First-principles data

At the r²SCAN level, the (101) surface of FeAl3 in P42/mnm (ending in half a plane of Al over Fe, from the bulk band edges) shows an E_vac − E_CBM of 4.33 eV.
At the HSE06 level, the (100) surface of InAlP2 in P-4m2 (ending in AlP over InP, from the bulk band edges) shows an E_vac − E_CBM of 3.65 eV.
At the r2SCAN+rVV10 level, tetragonal In2AgAsTe2 (001) in I-4m2 (terminated by half a plane of Ag over Te, from the bulk band edges) shows an E_vac − E_CBM of 4.73 eV.
At the HSE06 level, orthorhombic GeSe2 (100) in Ibam (terminated by Se over Ge, from the bulk band edges) shows an E_vac − E_CBM of 4.54 eV.
At the HSE06 level, orthorhombic Sn2OCN2 (100) in Pccn (terminated by half a plane of N over half a plane of C, Sn, half a plane of N and O, from the bulk band edges) shows an E_vac − E_CBM of 3.37 eV.
At the HSE06 level, orthorhombic ordered Mg0.25Zn0.75O (110) in Pmn21 (terminated by ZnO over ZnO, ZnO and MgO, from the bulk band edges) shows an E_vac − E_CBM of 4.06 eV.
At the r2SCAN+rVV10 level, the (20-1) surface of AgCuIn2Te2Se2 in C2 (ending in CuInTe2 over Se, from the bulk band edges) shows an E_vac − E_CBM of 4.90 eV.
According to r2SCAN+rVV10, trigonal Zn2CaSb2 (10-12) in P-3m1 (terminated by half a plane of Ca over Zn, from the bulk band edges) has an E_vac − E_CBM of 3.21 eV.